| formula | symmetry | case | theory | remark | result |
|---|---|---|---|---|---|
| a-InZnO (In:Zn = 2:1) | - | In atom (bonded to 6 O; 3.95 Å from the defect) at an O vacancy holding one H (charge -1; as H on metal; the missing O was bonded to 3 In; nearest metals In at 1.7 Å, In at 1.9 Å, In at 2.2 Å, In at 3.3 Å and In at 3.7 Å) | r2SCAN | such values missed their lab check, which had only other elements; a learned potential made the glass; it may ionize in a larger cell; metals trap two of the electrons, and in HSE06 such forms are almost never as stable as charge +1; the sign means little, as η is near 1 | ¹¹⁵In nuclear quadrupole coupling constant (C_Q) 105 MHz; quadrupolar asymmetry parameter η_Q 0.93 |
| bare InP(110) | - | reaction Bi(CH3)3(g) → Bi(CH3)2* + CH3* (dissociative adsorption; Bi(CH3)2 goes to the P atom and CH3 to the In atom) at two bonded surface atoms (bare In and bare P), simulation box cross-sectional area: 1.47 nm2 | r²SCAN+rVV10 | not checked against measurements | ΔE_ads of the pre-reaction complex (negative when bound) -0.90 eV; ΔE_rxn (separated reactants → product) -1.45 eV |
| H₃PO₄ attack on a ScCl₂(H₂O)-NHSc(OH)₂(H₂O) cluster representing ScN with Sc–N bond rupture in aqueous medium | - | explicit solvation by 3 further H2O, 1 mol dm⁻³ etchant, mechanism in which the metal first coordinates the new ligand | ωB97M-V/SMD//B3LYP-D4 | this method missed its lab check; rough, as its top isn't a saddle; the metal has fewer neighbors than in many solids, so may react far more easily than its film; the metal may hold too few waters; ωB97M-V's barriers on metals are below measured ones; forms with a further bridge, which can be much lower, were left out | gas-phase electronic contribution to the activation free energy at 25 °C 31.0 kJ/mol; continuum solvation component of the Gibbs free energy barrier at 25 °C 41.3 kJ/mol; ZPE part of the Gibbs barrier (25 °C) -1.3 kJ/mol; finite-temperature enthalpy correction to the Gibbs free energy barrier (without ZPVE) at 25 °C -1.3 kJ/mol; ΔG‡ − ΔH‡ at 25 °C (entropic term, −TΔS‡) 2.9 kJ/mol |
| rhombohedral ZnInGaO₄ (zinc indium gallium oxide) | #160 | iron dopant on a gallium site, ordered supercell, q = 0, 5 unpaired spins, defect density 1e20 cm⁻³ | PBEsol (partly with r²SCAN force constants) + T-matrix and Boltzmann transport | the same calculation in r2SCAN missed its lab check; leaves out scattering by the defect's spin or reorientation; the real, disordered material conducts heat much less well | κ_L ∥ c at 300 K 16.7 W m⁻¹ K⁻¹ |
| 4H-SiC | P63mc | As on Si's site next to P on C's site, on the hexagonal site of C and the quasi-cubic site of Si, net spin 1 μB at charge +1 and 0 μB at charge 0 | r2SCAN | one charge is never the lowest (negative U); the same atoms are lower as another defect; such barriers missed their lab check, and real ones can be far lower | Marcus-theory energy barrier to electron capture, initial charge +1 0.00 eV; classical hole-capture energy barrier from the crossing of the configuration-coordinate curves, initial charge 0 1.27 eV; Marcus-theory energy barrier to hole capture, initial charge 0 1.01 eV |
| m-HfO₂ | - | zirconium–lutetium complex (Zr(Hf)–Lu(Hf)), charge +1, spin 1, about C1 symmetry, nucleus: O with 2 Hf at 2.12 to 2.13 Å, 1 Zr at 2.17 Å and 1 O at 2.34 Å, 5.04 Å from the atom with the most spin | HSE06 | - | ¹⁷O principal hyperfine coupling constant (smallest in magnitude) 9.20 MHz; ¹⁷O HFC principal value A_ii (second largest in magnitude) 9.83 MHz; oxygen-17 hyperfine interaction tensor eigenvalue farthest from zero -101 MHz; core spin-polarisation contribution to A_iso(¹⁷O) 31.5 MHz |
| a-InGaO (In:Ga = 1:1) | - | O atom (bonded to 3 In; 3.32 Å from the defect) at an O vacancy with one H 4.3 Å away (charge -1; as H on metal; the missing O was bonded to 1 In and 2 Ga; the metals nearest to the vacant site are Ga at 1.6 Å, Ga at 1.7 Å, In at 1.8 Å, Ga at 2.7 Å and Ga at 4.2 Å) | LAK on r²SCAN geometries | such values missed their lab check; a learned potential made the glass; metals trap two of the electrons, and in HSE06 such forms are almost never as stable as charge +1 | ¹⁷O NMR quadrupolar coupling parameter C_Q 4.27 MHz |
| an In dangling bond (backed by two P and one O) near the interface of Al2O3 on In-terminated InP(001) | - | 0.4 Å into the InP from interface 2, the lower cation-terminated (001) face of InP against Al2O3, total charge +1, reaction: In-H + H in a bond of the channel → bare In + H2 | r²SCAN + transition-state theory with a kT/h prefactor | one path at one site in one model; the bonds that change differ from those named; the reactants have a lower arrangement; not checked against measurements | log10 of the ZPE-corrected forward rate constant in s⁻¹ at 125 °C 5.7; log10 of the ZPE-corrected forward rate constant in s⁻¹ at 400 °C 8.9 |
| Pt(CH₃)(CO)* → Pt(CO)* + CH₃* on Pt(111) | - | - | rev-vdW-DF2 | this method puts whole depositions too far uphill | reaction energy at infinite separation of the adsorbed species -0.04 eV |
| GaAs (gallium arsenide) | - | vacancy–tin complex (V(As)–Sn(Ga)), spin magnetic moments of 0 and 1 μB in charge states 0 and -1, respectively | r2SCAN | the same atoms are lower as another defect; such values missed their lab check | emission FWHM at 0 K for hole capture in charge state -1 0.10 eV |
| Si₄O₅N₂/Si(001) | - | Si atom (bonded to 4 Si at 2.33 to 2.47 Å; 4.1 Å from the defect's centre; 5.2 Å into the Si from the interface) at interstitial H (charge -1; 7.4 Å into the Si from the interface) in a stack | PBEsol ΔSCF on HSE06 geometries | atoms' shifts narrowly missed their lab check; one small model of the interface; the frozen core made Si's shifts 12% too large in test molecules | defect-induced shift in the Si 2p binding energy of the same atom -0.61 eV; ΔE_B^initial(Si 2p) vs. the same atom without the defect -0.51 eV; core-hole screening contribution to the Si 2p shift with respect to the same atom in the absence of the defect -0.10 eV |
| adsorbate-free wurtzite-type ZnO(101̄0) | - | O atom (bonded to C, and to Zn of the surface) of intact adsorbed HCOOH, surface coverage 0.75 nm⁻² | HSE06 ΔSCF on r²SCAN+rVV10 geometries | not checked against measurements; at best metastable, as a reacted form is lower | E_B(O 1s) − E_B(O 1s, O bonded to C in HCOOH gas) -2.88 eV |
| Bi/Al(110) (single adatom) | - | - | r²SCAN+rVV10 | - | shortest interatomic distance to Al at the top of the lowest hopping barrier 2.73 Å; h_TS of the easiest hop (zero at the clean surface's outermost atom) 1.77 Å; magnitude of the adatom's Hirshfeld spin moment at the transition state of the lowest-barrier hop 0.00 μB |
| amorphous In-Ga-Zn-O (In:Ga:Zn = 1:1:4) | - | In atom (neighbours O at 2.06, 2.08 and 2.08 Å; nearest metal In at 3.27 Å; 2.82 Å from the defect) with the most spin in its sphere at an O vacancy holding one H (charge 0; as H on metal; the missing O was bonded to 1 Ga and 2 Zn; nearest metals Ga at 1.9 Å, Zn at 2.0 Å, Zn at 2.3 Å, In at 2.8 Å and Zn at 3.5 Å) | HSE06 on r²SCAN geometries | not checked against measurements; a learned potential made the glass; it may ionize in a larger cell; this method's Ga and In couplings were 30 to 70% too small in two measured radicals; the isotropic part lacks core polarization; this form is never the stable one in HSE06 | ¹¹⁵In Fermi contact hyperfine coupling 4961 MHz; smallest-magnitude principal value of the ¹¹⁵In hyperfine tensor 4863 MHz; ¹¹⁵In A-tensor principal value (middle by absolute value) 4868 MHz; A_max(¹¹⁵In) (hyperfine principal value of largest magnitude) 5152 MHz |
| short-circuited W(110)/wurtzite Al₀.₆₇Sc₀.₃₃N(0001)/W(110) capacitor | - | 8 cation planes thick, ordered alloy with zigzag chains of the rarer cation, bcc W strained to fit the film, abrupt single-domain model, with 2/3 N added for each outermost cation at its top interface, polarized toward the top interface | LDA on r²SCAN+rVV10 geometries | not checked against measurements | electric field in the film perpendicular to the interfaces (positive in the polarisation direction) 5.6 MV/cm |
| Si substituting for Cu at the coincidence interface of Al-terminated θ-CuAl2(001) with Ta-terminated WC-type TaN(0001) | - | substituting for Cu 2.9 Å from the interface plane, one solute atom per 1.08 nm², matched at 3:15 surface cells, rotated by 15°, TaN strained by 0.1% and -3.7% | r2SCAN | not checked against measurements; an idealized interface, with no sites tried inside the TaN | segregation energy from substitutional solution in the CuAl₂ bulk (negative when the solute is bound) 0.34 eV |